Computed values

formula & symmetry & case & method & remark & result \\
\hline
a-InGaZnO$_4$ (cooling rate 270 K/ps) & - & Ga atom (bonded to 4 O; 3.67 Å from the defect) at interstitial H (charge -1; as a hydroxyl; nearest metals Ga at 2.4 Å, In at 2.6 Å, In at 2.6 Å, Zn at 3.0 Å and Ga at 3.2 Å) & r2SCAN meta-GGA & not checked against measurements; a learned potential made the glass; it may ionize in a larger cell; metals trap two of the electrons, and in HSE06 such forms are almost never as stable as charge +1; includes a lasting rearrangement of the glass; without the cell's charged background, about 0.2 eV higher per unit of positive charge; with the core hole its sign may differ & initial-state ΔBE(Ga 1s) vs. the Ga mean in the defect-free film -0.16 eV; initial-state Ga 1s core-level binding energy shift relative to the same atom in the defect-free structure -0.07 eV \\
cobalt & Fm$\bar{3}$m & fluorine interstitial, FM, other low-energy site, F–Co CN = 6, distance to nearest ideal Co site = 1.78 Å & RPBE & rough, from a coarse k-mesh & relaxation volume ΔV$_{rel}$ 14.2 Å3 \\
Ru(0001) with one hcp-bound O atom per four top-layer Ru atoms (2×2 periodicity) & - & Cl atom (in BCl2; bonded to B) of reacted BCl3 (split into BCl2 (on O and Ru) and Cl (on Ru)), adsorbate coverage of 0.99 per nm² & RPBE ΔSCF on r2SCAN+rVV10 geometries & not checked against measurements; other products may be lower & ΔE$_B$(Cl 2p3/2) relative to B-bonded Cl in BCl$_3$ gas with the surface's pre-adsorption work function added -2.11 eV \\
an O vacancy near the interface of amorphous HfO2 on amorphous In3GaZn2O8 & - & 2.9 Å into the amorphous In3GaZn2O8 from interface 1, total charge +1, reaction: H in the O vacancy → the vacancy + H on a nearby anion & r2SCAN + harmonic transition-state theory & one path at one site in one model; the products have a lower arrangement; only H's modes are counted; no tunnelling; not checked against measurements & reverse H/D kinetic isotope effect at 125 °C 4.7; reverse H/D kinetic isotope effect at 400 °C 2.6 \\
amorphous In-Zn-O with In:Zn = 1:2 & - & O atom (of a hydroxyl; neighbours Zn at 2.07 Å (which has 4 O), In at 2.16 Å (5 O), In at 2.20 Å (6 O); H at 0.966 Å; 0.97 Å from the defect) at interstitial H (charge +1; as a hydroxyl; nearest metals Zn at 2.5 Å, Zn at 2.6 Å, In at 2.6 Å, In at 2.6 Å and Zn at 2.8 Å) & r2SCAN meta-GGA & such values missed their lab check; a learned potential made the glass & electric quadrupole coupling constant C_Q of the O-17 nucleus -6.76 MHz; quadrupolar asymmetry parameter η$_Q$ 0.27 \\
alpha-arsenic selenide & - & tin atom occupying a selenium lattice site, occupying 4e with 2 As neighbours at an average 2.41 Å & DD-RSH-CAM & - & d$_{NN}$(Sn–Se) at q = +2 2.78 Å; displacement of Sn from the lattice site in charge state +2 1.70 Å; d$_{NN}$(Sn–As) at q = 0 2.78 Å; displacement of Sn from the lattice site in charge state 0 0.69 Å; d$_{NN}$(Sn–As) at q = -1 2.74 Å; displacement of Sn from the lattice site in charge state -1 0.24 Å \\
ZrF$_4$ (bulk) & C2/c & etch reaction ZrF4(s) + 2 NH3(g) → ZrF4(NH3)2(g) & r2SCAN+rVV10 & - & energy change of the overall reaction per etched atom 0.67 eV \\
Si-terminated bare CoSi$_2$(111) surface (outermost trilayer Si-Co-Si) & - & C atom (in CH3; bonded to 3 H, and to Si of the surface) of reacted AlMe2(OiPr) (split into C4H10AlO (on Co and Si) and CH3 (on Si)), adsorbate coverage of 0.91 per nm² & PBEsol ΔSCF on r2SCAN+rVV10 geometries & not checked against measurements; other products may be lower & C 1s binding energy shift relative to C bonded to 3 H and Al in gas-phase dimethylaluminum isopropoxide, after adding the work function of the adsorbate-free surface -0.92 eV \\
substrate-free Hf$_{0.5}$Zr$_{0.5}$O$_2$ film with a thickness of 6 cation layers, cut parallel to the (010) plane of the polar Pca21 crystal & - & [001] polar axis, Hf and Zr on alternating atomic planes, H$_2$O adsorbed on both surfaces at 2 per 27 Å² each & one-shot HSE06 on r2SCAN+rVV10 orbitals and geometries & not checked against measurements; sensitive to the arrangement of H & IE shift vs. bare film (from bulk E$_v$, avg. of both faces) -0.72 eV \\
an O vacancy holding two H in amorphous In-Ga oxide (In:Ga = 3:1) & - & mean over sites & DD-PBE0 + transition-state theory with r2SCAN prefactors & a learned potential made the glass; not checked against measurements; only 4 of 8 sites gave a value; a larger cell would probably lower r2SCAN's barrier at most sites & log10 of the rate per second for two metal-bound H converting to H$_2$, lowest-barrier path, charge 0, at 100 °C -2.7; log10 of the rate per second for two metal-bound H converting to H$_2$, lowest-barrier path, charge 0, at 250 °C 1.9; log10 of the rate per second for two metal-bound H converting to H$_2$, lowest-barrier path, charge 0, at 400 °C 4.5 \\
Sc2BC2 & I4/mmm & - & r2SCAN + Boltzmann transport with electron-phonon scattering & this method missed its lab check on Hall coefficients for a constant mean free path & low-field ordinary Hall constant at 295 K for a field applied along the a direction (positive if hole-like) -0.220 ×10⁻¹⁰ m³/C; low-field ordinary Hall coeff. (295 K, B ∥ c, n-type negative) -0.622 ×10⁻¹⁰ m³/C; direction-averaged ordinary low-field Hall coefficient R$_H$ at 295 K (negative for electrons) -0.354 ×10⁻¹⁰ m³/C; phonon-limited Hall mobility at 295 K from direction-averaged transport coefficients 1.8 cm² V⁻¹ s⁻¹ \\
α-quartz SiO2 & P3221 & N on O's site, charge +1, spin 1, about C1 symmetry, nucleus: Si with 3 O at 1.58 to 1.59 Å and 1 N at 1.81 Å, 1.81 Å from the atom with the most spin & r2SCAN on HSE06 geometries & HSE06, which gave the structure, may spread the hole too far & atomic spin population (Voronoi partitioning) -0.015 electrons \\
the aqueous cleavage of the Si-O bond of Si(OH)2(O⁻)-OSiH3 (a cluster model of SiO2 in an alkali) by HF with H3O⁺ & - & 3 further explicit waters, etchant at 1 mol/L, its parts already together, associative path & PBE0-D3(BJ)/SMD//B3LYP-D4 & this method missed its lab check & overall free-energy barrier ΔG‡ (25 °C, largest climb from the reactants or any earlier minimum) 38.4 kJ/mol; log10 of the Eyring rate constant per bond (s⁻¹) at 25 °C and 1 M preassociated etchant 6.1 \\
isolated Br⁰–Bi⁰ atom pair & - & lowest state found, E(AB) − E(A) − E(B) & scalar-relativistic LDA & not checked against measurements; lacks spin-orbit coupling, which matters here & potential energy of interaction with the atoms 1.8 Å apart 6.653 eV; potential energy of interaction with the atoms 2 Å apart 0.360 eV; potential energy of interaction with the atoms 2.2 Å apart -2.392 eV; potential energy of interaction with the atoms 2.4 Å apart -3.390 eV \\
gaseous Ga(OEt)2 & - & name: diethoxogallium & ωB97M-V//ωB97X-D3(BJ) & not checked against measurements & vertical ionisation energy (VIE) 8.19 eV; first adiabatic ionization energy 6.96 eV; vertical first electron affinity 1.62 eV; adiabatic electron affinity 2.32 eV; vertical detachment energy of the anion 2.79 eV \\
a-Al$_2$O$_3$ slab with 7.2 surface OH per nm² & - & reaction O-H* + MoO2Cl2 → O-MoO2Cl* + HCl at a full inhibitor layer of chlorotrimethylsilane (bound by SiMe3Cl + H* → SiC3H9* + HCl; 2.7 per nm²), in-plane cell area 1.11 nm² & optB88-vdW//r2SCAN+rVV10 & not checked against measurements; one patch of a glass that a learned potential made; the slab has a lower form & apparent barrier (transition state vs. separated reactants) 0.14 eV; surface reaction barrier starting from the adsorbed state 0.85 eV; ΔE$_{rxn}$ (separated reactants → adsorbed products) -0.43 eV; ΔE$_r$ for non-interacting reactants going to non-interacting products -0.21 eV \\